DFT results

AgCu2AsTe4 (I-42m) was studied in r2SCAN, where its DOS within ~0.2 eV of E$_{F}$ equals 0.212 states/eV per atom.

FrBe2BO3F2 (R32) was studied in r²SCAN+D3(BJ), where its static ε$_{r}$ equals 5.0.

orthorhombic ZnNiLa$_{2}$ (Amm2, orthorhombic) was studied in PBEsol (remark: without LO-TO splitting), where its highest-frequency Γ mode without LO–TO splitting equals 182 cm⁻¹.

Within PBEsol, trigonal Co$_{2}$CaO$_{6}$ (P$\bar{3}$1m, trigonal) (ε_[11$\bar{2}$0] = +0.75%, uniaxial) is found to have a lowest zone-centre optic mode frequency (negative when imaginary) of 177.3 cm⁻¹.